With ωB97M-V/C-PCM//B3LYP-D4 with no outer waters and a literature proton hydration energy, we obtain for the aqueous equilibrium HCl ⇌ Cl⁻ + H⁺ (remark: the same calculation in ωB97M-V/SMD missed its lab check) a negative base-10 logarithm of the acid dissociation constant at 25 °C of -5.3.
With r2SCAN-D4/SMD//B3LYP-D4 with 12 explicit outer waters, we obtain for C4H5O6⁻ = C4H4O6²⁻ + H⁺ in water (ligand, in any protonation state: L-tartrate) (remark: the method's mean absolute error on like measurements is 2.0 log units) a negative base-10 logarithm of the acid dissociation constant at 25 °C of 3.6.
Calculations on the acid dissociation [TeOF(OH)4]⁻ ⇌ [TeO2F(OH)3]²⁻ + H⁺ in aqueous solution with ωB97M-V/SMD//B3LYP-D4 with no outer waters and a literature proton hydration energy (remark: this method missed its lab check; the method's mean absolute error on like measurements is 4.1 log units) yield a negative base-10 logarithm of the acid dissociation constant at 25 °C of 13.1 and a standard reaction Gibbs energy at 25 °C of 74.6 kJ/mol.
With ωB97M-V/SMD//B3LYP-D4 with 12 explicit outer waters plus a DLPNO-CCSD(T) correction found without them, we obtain for [NbO(C2O4)(OH)(H2O)2] = [NbO(C2O4)(OH)2(H2O)]⁻ + H⁺ in aqueous solution (ligand, in any protonation state: oxalate) (remark: the same calculation in ωB97M-V/SMD missed its lab check; the method's mean absolute error on like measurements is 1.9 log units) a negative base-10 logarithm of the acid dissociation constant at 25 °C of 1.4.
With PBE0-D3(BJ)/SMD//B3LYP-D4 with no outer waters and a literature proton hydration energy, we obtain for the acid–base equilibrium [Ga(NH3)2(H2O)4]³⁺ ⇌ H⁺ + [Ga(NH3)2(OH)(H2O)3]²⁺ in aqueous medium (remark: the same calculation in ωB97M-V/SMD missed its lab check; the method's mean absolute error on like measurements is 4.1 log units) a negative base-10 logarithm of the acid dissociation constant at 25 °C of -0.2.
Calculations on [Nb(C6H6O7)(OH)3] = [Nb(C6H5O7)(OH)3]⁻ + H⁺ in aqueous solution (ligand, in any protonation state: citrate) with PBE0-D3(BJ)/SMD//B3LYP-D4 with 12 explicit outer waters (remark: the same calculation in ωB97M-V/SMD missed its lab check; the method's mean absolute error on like measurements is 2.2 log units) yield a negative base-10 logarithm of the acid dissociation constant at 25 °C of -0.1.
Calculations on CoF2(H2O)4(aq) = CoF2(OH)(H2O)⁻ + 2 H2O + H⁺ with LC-ωPBE-D3(BJ)/SMD//B3LYP-D4 with no outer waters and a literature proton hydration energy (remark: the same calculation in ωB97M-V/SMD missed its lab check; the method's mean absolute error on like measurements is 4.1 log units) yield a negative base-10 logarithm of the acid dissociation constant at 25 °C of 8.7.
With r2SCAN-D4/SMD//B3LYP-D4 with 12 explicit outer waters, we obtain for the loss of H⁺ and 2 H2O from [Cu(C4H5O6)(H2O)5]⁺ in water to give [Cu(C4H4O6)(H2O)3] (ligand, in any protonation state: L-tartrate) (remark: the same calculation in ωB97M-V/SMD missed its lab check; the method's mean absolute error on like measurements is 2.6 log units) a negative base-10 logarithm of the acid dissociation constant at 25 °C of -6.2.
With ωB97M-V/SMD//B3LYP-D4 with 12 explicit outer waters, we obtain for the acid dissociation [LaF(H2O)8]²⁺ ⇌ [LaF(OH)(H2O)6]⁺ + H2O + H⁺ in water (remark: this method missed its lab check; the method's mean absolute error on like measurements is 1.6 log units) a negative base-10 logarithm of the acid dissociation constant at 25 °C of 10.6 and a standard reaction Gibbs energy at 25 °C of 60.5 kJ/mol.
With DLPNO-CCSD(T)/CBS//B3LYP-D4 plus ωB97M-V/SMD solvation with no outer waters and a literature proton hydration energy, we obtain for the ionization equilibrium [Zn(C2H4NO2)(H2O)4]⁺ ⇌ H⁺ + [Zn(C2H4NO2)(OH)(H2O)3] in aqueous media (ligand, in any protonation state: glycinate) (remark: the same calculation in ωB97M-V/SMD missed its lab check; the method's mean absolute error on like measurements is 4.4 log units) a negative base-10 logarithm of the acid dissociation constant at 25 °C of 11.1.
With ωB97M-V/SMD//B3LYP-D4 with no outer waters and a literature proton hydration energy, we obtain for the reaction [ReO3F(H2O)2](aq) ⇌ [ReO3F(OH)]⁻(aq) + H2O + H⁺(aq) (remark: this method missed its lab check; the method's mean absolute error on like measurements is 4.1 log units) a negative base-10 logarithm of the acid dissociation constant at 25 °C of -2.4 and a standard reaction Gibbs energy at 25 °C of -13.7 kJ/mol.
With LC-ωPBE-D3(BJ)/SMD//B3LYP-D4 with no outer waters and a literature proton hydration energy, we obtain for the aqueous equilibrium [Bi(H2O2)(OH)(H2O)4]²⁺ ⇌ [Bi(HO2)(OH)(H2O)3]⁺ + H2O + H⁺ (ligand, in any protonation state: peroxide) (remark: the same calculation in ωB97M-V/SMD missed its lab check; the method's mean absolute error on like measurements is 4.1 log units) a negative base-10 logarithm of the acid dissociation constant at 25 °C of -1.2.
With ωB97M-V/SMD//B3LYP-D4 with 12 explicit outer waters, we obtain for the ionization equilibrium [Ga(C2H6O7P2)(H2O)4]⁺ ⇌ H⁺ + [Ga(C2H6O7P2)(OH)(H2O)3] in aqueous media (ligand, in any protonation state: 1-hydroxyethane-1,1-diphosphonate) (remark: this method missed its lab check; the method's mean absolute error on like measurements is 1.6 log units) a negative base-10 logarithm of the acid dissociation constant at 25 °C of 4.8 and a standard reaction Gibbs energy at 25 °C of 27.5 kJ/mol.
Calculations on the aqueous deprotonation with ligand loss [Fe(C4H4O6)(H2O)4]⁺ → [Fe(C4H3O6)(H2O)3] + H2O + H⁺ (ligand, in any protonation state: L-tartrate) with ωB97M-V/SMD//B3LYP-D4 with no outer waters and a literature proton hydration energy (remark: this method missed its lab check; the method's mean absolute error on like measurements is 4.1 log units) yield a negative base-10 logarithm of the acid dissociation constant at 25 °C of -2.4 and a standard reaction Gibbs energy at 25 °C of -13.7 kJ/mol.
Calculations on H⁺ release by C7H6NO4⁺ in water to form its conjugate base C7H5NO4 (ligand, in any protonation state: dipicolinate) with r2SCAN-D4/SMD//B3LYP-D4 with 12 explicit outer waters (remark: the method's mean absolute error on like measurements is 2.0 log units) yield a negative base-10 logarithm of the acid dissociation constant at 25 °C of 0.2.
With PBE0-D3(BJ)/SMD//B3LYP-D4 with 12 explicit outer waters, we obtain for Ti(H3SiO4)(OH)3(H2O)2(aq) = TiO(H3SiO4)(OH)2⁻ + 2 H2O + H⁺ (ligand, in any protonation state: silicate) (remark: the same calculation in ωB97M-V/SMD missed its lab check; the method's mean absolute error on like measurements is 2.2 log units) a negative base-10 logarithm of the acid dissociation constant at 25 °C of 1.3.
With ωB97M-V/SMD//B3LYP-D4 with 12 explicit outer waters, we obtain for the aqueous equilibrium [Cu(C4H4O6)(H2O)3] ⇌ [Cu(C4H3O6)(H2O)3]⁻ + H⁺ (ligand, in any protonation state: L-tartrate) (remark: this method missed its lab check; the method's mean absolute error on like measurements is 1.6 log units) a negative base-10 logarithm of the acid dissociation constant at 25 °C of 8.2 and a standard reaction Gibbs energy at 25 °C of 46.6 kJ/mol.
Calculations on the aqueous equilibrium [Ba(NH3)(H2O)8]²⁺ ⇌ [Ba(NH3)(OH)(H2O)6]⁺ + H2O + H⁺ with PBE0-D3(BJ)/SMD//B3LYP-D4 with no outer waters and a literature proton hydration energy (remark: the same calculation in ωB97M-V/SMD missed its lab check; the method's mean absolute error on like measurements is 4.1 log units) yield a negative base-10 logarithm of the acid dissociation constant at 25 °C of 15.0.
With DLPNO-CCSD(T)/CBS//B3LYP-D4 plus ωB97M-V/SMD solvation with no outer waters and a literature proton hydration energy, we obtain for the acid–base equilibrium [Ga(OH)(H2O)5]²⁺ ⇌ H⁺ + [Ga(OH)2(H2O)4]⁺ in aqueous medium (remark: the same calculation in ωB97M-V/SMD missed its lab check; the method's mean absolute error on like measurements is 4.4 log units) a negative base-10 logarithm of the acid dissociation constant at 25 °C of -0.1.
With LC-ωPBE-D3(BJ)/SMD//B3LYP-D4 with no outer waters and a literature proton hydration energy, we obtain for [SiF3(OH)(H2O)] = [SiF3(OH)2]⁻ + H⁺ in aqueous solution (remark: the same calculation in ωB97M-V/SMD missed its lab check; the method's mean absolute error on like measurements is 4.1 log units) a negative base-10 logarithm of the acid dissociation constant at 25 °C of -2.2.
With ωB97M-V/SMD//B3LYP-D4 with 12 explicit outer waters, we obtain for the loss of H⁺ and 2 H2O from [Bi(OH)2(H2O)4]⁺ in water to give [Bi(OH)3(H2O)] (remark: this method missed its lab check; the method's mean absolute error on like measurements is 1.6 log units) a negative base-10 logarithm of the acid dissociation constant at 25 °C of 6.7 and a standard reaction Gibbs energy at 25 °C of 38.2 kJ/mol.
With PBE0-D3(BJ)/SMD//B3LYP-D4 with no outer waters and a literature proton hydration energy, we obtain for the acid–base equilibrium [Ni(C2H7NO)(H2O)4]²⁺ ⇌ H⁺ + [Ni(C2H6NO)(H2O)4]⁺ in aqueous medium (ligand, in any protonation state: ethanolamine) (remark: the same calculation in ωB97M-V/SMD missed its lab check; the method's mean absolute error on like measurements is 4.1 log units) a negative base-10 logarithm of the acid dissociation constant at 25 °C of 12.1.
Calculations on the aqueous equilibrium [Sn(H2O)6]⁴⁺ ⇌ [Sn(OH)(H2O)5]³⁺ + H⁺ with ωB97M-V/SMD//B3LYP-D4 with 12 explicit outer waters (remark: this method missed its lab check; the method's mean absolute error on like measurements is 1.6 log units) yield a negative base-10 logarithm of the acid dissociation constant at 25 °C of -6.3 and a standard reaction Gibbs energy at 25 °C of -36.1 kJ/mol.
Calculations on the aqueous equilibrium [CeF(H2O)7]³⁺ ⇌ [CeF(OH)(H2O)6]²⁺ + H⁺ with r2SCAN-D4/SMD//B3LYP-D4 with no outer waters and a literature proton hydration energy (remark: the same calculation in ωB97M-V/SMD missed its lab check; the method's mean absolute error on like measurements is 4.0 log units) yield a negative base-10 logarithm of the acid dissociation constant at 25 °C of -6.0.